DFT results

## rhombohedral La3 Rb4 S8 Tl1 in No. 166
r2SCAN+rVV10 results
average volume per atom: 29.5 Å³ per atom

## monoclinic Ce1 Cs2 Na2 O4 in No. 12
r2SCAN with spin–orbit coupling results
hole-band spin splitting: 0.00 meV
linear spin-splitting coefficient for holes: 0.00 eV Å
magnitude of the conduction-band spin splitting: 0.00 meV
spin-splitting parameter α of the conduction band: 0.00 eV Å

## KGdThTe6 in Amm2
r2SCAN+rVV10 results
shortest Te–Te distance: 2.78 Å
d_NN(Th–Te): 3.12 Å
d_NN(Gd–Te): 3.16 Å
d_NN(K–Te): 3.59 Å

## SrAg2Te2 in C2/c
r2SCAN+rVV10 results
electron effective mass at 11° from [101]: 0.25 mₑ
electron effective mass along a direction 25° from [100]: 0.48 mₑ
effective mass of electrons along the crystallographic b axis: 0.66 mₑ

## tetragonal Au4 Ba1 La1 in No. 119
r²SCAN results
magnitude of C_Q(La): 21.0 MHz
highest zero-field quadrupole resonance frequency of the La nuclei: 4.49 MHz

## BaFe3(PO4)3 in Imma
r2SCAN+U results
EFG V_zz (Ba): 12.4 ×10²¹ V/m²
quadrupole asymmetry parameter for barium: 0.18
magnitude of C_Q(Ba): 70.9 MHz
highest zero-field quadrupole resonance frequency of the Ba nuclei: 35.7 MHz

## monoclinic Ga1 Pd2 Pt8 in No. 12
r²SCAN results
calculated band-gap energy: 0.00 eV

## tetragonal Eu2 O2 Te1 in No. 139
r²SCAN results
elastic constant C11: 103 GPa
elastic constant C12: 70.9 GPa
elastic constant C13: 23.2 GPa
elastic constant C33: 72.6 GPa
elastic constant C44: 13.8 GPa
elastic constant C66: 49.5 GPa